DFT results

compound & symmetry & system & method & remark & result \\
\hline
Co(CO)(NO)* dissociation into Co(CO)* and NO* on the Al/Co-terminated CoAl(110) surface & - & - & RPBE//rev-vdW-DF2 & this method puts whole depositions too far uphill & surface reaction energy ΔE, each adsorbate in its own cell 0.25 eV \\
tetragonal RbCu4S3 & P4/mmm & crystal structure from r2SCAN & LAK + Boltzmann transport with a constant relaxation time & the same calculation in r2SCAN missed its lab check on Hall coefficients for a constant mean free path; so anisotropic that a polycrystal's value can lie far from the mean & ordinary RH (B ∥ a, B → 0, 295 K) 7.76 ×10⁻¹⁰ m³/C; ordinary Hall coefficient R0 in the low-field limit (T = 295 K, H ∥ c, negative for electrons) 4.52 ×10⁻¹⁰ m³/C; low-field ordinary Hall constant at 295 K, averaged over field directions (positive if hole-like) 6.68 ×10⁻¹⁰ m³/C \\
gaseous 1-dimethylamino-2-methyl-2-propanol (Hdmamp) & - & C atom (bonded to O and 3 C), molecule in vacuo & HSE06 ΔSCF on r2SCAN+rVV10 geometries & - & C 1s binding energy (referenced to the vacuum level, calibrated to one measured line) 291.87 eV; XPS chemical shift of C 1s vs. C bonded to 4 H in CH4(g) 1.03 eV \\
SiF4/AlN(10-10), clean surface & - & coverage 1.08 × 10¹⁴ cm⁻², molecular state & r2SCAN+rVV10 & not checked against measurements; at best metastable, as a reacted form is lower in r2SCAN+rVV10 & ΔE_ads (negative means binding) -0.76 eV \\